Computed values

Within rVV10, Ge₃Si (Pmma) (+1.5% (010) biaxial strain) (remark: without LO-TO splitting) is found to have a highest-frequency Γ mode without LO–TO splitting of 368 cm-1. NaAgGa2S4 (I-42m) was studied in r2SCAN meta-GGA (remark: without LO-TO splitting), where its highest-frequency Γ mode without LO–TO splitting equals 356 cm-1. Cd₂Zn₃S₃Se₂ (R3m) was studied in PET-MAD-S 1.6 (machine-learned potential) (remark: without LO-TO splitting), where its highest-frequency Γ mode without LO–TO splitting equals 320 cm-1. Within SevenNet-0 (machine-learned potential), EuRhSi (P4/nmm) (remark: without LO-TO splitting) is found to have a highest-frequency Γ mode without LO–TO splitting of 328 cm-1. Hf₂CoN (Cmcm) (-2.4% [010] uniaxial strain) was studied in PET-MAD-S 1.6 (machine-learned potential) (remark: without LO-TO splitting), where its highest-frequency Γ mode without LO–TO splitting equals 504 cm-1. Within DFT-LDA, CdHe₂TiF₆ (Fm3̄m) (remark: without LO-TO splitting) is found to have a highest-frequency Γ mode without LO–TO splitting of 682 cm-1. Within r2SCAN+D3(BJ), VO2At (Cmcm) (on the lattice of TaO2At) (remark: without LO-TO splitting) is found to have a highest-frequency Γ mode without LO–TO splitting of 630 cm-1. HfV3C4 (Pm-3m) was studied in DFT (PBEsol) (remark: without LO-TO splitting), where its highest-frequency Γ mode without LO–TO splitting equals 808 cm-1. In₂Al₄N₅P (P3m1) (same cell size and shape as Ga₂Al₄N₅P) was studied in DFT (PBEsol) (remark: without LO-TO splitting), where its highest-frequency Γ mode without LO–TO splitting equals 871 cm-1. Within r2SCAN meta-GGA, TaPt₈ (I4/mmm) (-0.8% [100] uniaxial strain) (remark: without LO-TO splitting) is found to have a highest-frequency Γ mode without LO–TO splitting of 179 cm-1. GaIn₂BAs₄ (P3m1) was studied in PET-OMAD-S (machine-learned potential) (remark: without LO-TO splitting), where its highest-frequency Γ mode without LO–TO splitting equals 588 cm-1. Within r2SCAN meta-GGA, ZrRu2Zn (P4/mmm) (remark: without LO-TO splitting) is found to have a highest-frequency Γ mode without LO–TO splitting of 235 cm-1.